At the PBE+D3 level, Zn$_2$CdO$_3$ (Cm) (+3% uniaxial deformation along [100]) shows a strain energy E$_s$ of 3.305 meV atom⁻¹ and a uniaxial stress (tension positive) of 2.581 GPa. According to MACE-MPA-0 (machine-learned potential), ordered In$_{0.5}$Ga$_{0.5}$Se$_{0.5}$Te$_{0.5}$ (Cm) (under biaxial strain of -0.5% in the (100) plane) has a strain energy E$_s$ of 0.382 meV atom⁻¹ and an average in-plane normal stress (+ tensile, − compressive) of -0.470 GPa. According to SevenNet-0 (machine-learned potential), Ni$_9$Pt$_2$Fe (Cmmm) (under biaxial strain of +1.5% in the (001) plane) has a strain energy E$_s$ of 2.509 meV atom⁻¹ and an average in-plane normal stress (+ tensile, − compressive) of 2.154 GPa. At the non-SCC DFTB (tight binding) level, high quartz (SiO$_2$) (under biaxial strain of +3% in the (0001) plane) shows a strain energy E$_s$ of 10.02 meV atom⁻¹ and an average in-plane normal stress (+ tensile, − compressive) of 4.130 GPa.